First-principles data

RbCl2 [I4/mmm], (100) face, 6.7-Å-thick slab; DFT (PBEsol); ionization potential (IP): 4.95 eV
CoRb2O3 [Cmce], (110) face, 7.8-Å-thick slab; DFT (PBEsol) (remark: not the ground state); ionization potential (IP): 3.34 eV
Sr2AgO2Br [R-3m], (11-20) surface, 6.0 Å film; r²SCAN+D3(BJ); ionization potential (IP): 3.89 eV
ScRbTe2 [R-3m], (11-20) face, 4.3-Å-thick slab; HISS; ionization potential (IP): 5.49 eV
α-cristobalite SiO2 [P41212], (101) face, 8.2-Å-thick slab; r²SCAN+D4; ionization potential (IP): 9.02 eV [experimental value: SiO2 (amorphous): ionisation energy = 9.4 eV]
Pt2HfS3Se3 [Cm], free-standing 2D crystal, 2-layer-thick film; HSE03 (remark: doubtful); ionization potential (IP): 5.94 eV
YWN3 [Ama2], (100) surface, 5.6 Å film; TM; ionization potential (IP): 4.26 eV
VLaO4 [I41/a], (001) face, 11.9-Å-thick slab; DFT-LDA; ionization potential (IP): 7.04 eV
KP [P212121], (100) face, 12.0-Å-thick slab; PBEsol+D3(BJ); ionization potential (IP): 2.45 eV
MoK2O2S2 [C2/c], (001) face, 4.1-Å-thick slab; WC; ionization potential (IP): 5.44 eV
Ag2CaLi2As2 [R-3m], (10-11) face, 3.7-Å-thick slab; HISS; ionization potential (IP): 3.51 eV
BeCdO2 [I-42d], (110) surface, 6.5 Å film; DFT (r2SCAN); ionization potential (IP): 6.03 eV
LuFrS2 [P63/mmc], (11-20) face, 9.9-Å-thick slab; hybrid DFT (HSE06); ionization potential (IP): 4.31 eV
NbAgRb2S4, film with its surfaces parallel to the (010) planes, thickness ≈ 14 Å; DFT (PBEsol); ionization potential (IP): 4.84 eV
Al2Ga3N2P3 [I-4m2], (100) face, 7.2-Å-thick slab; hybrid DFT (HSE06); ionization potential (IP): 5.28 eV
Rb3HCl2, film with its surfaces parallel to the (11-20) planes, ~9 Å thick ({110} of the parent cubic lattice), outermost Rb replaced by Tl; HSEsol; ionization potential (IP): 4.69 eV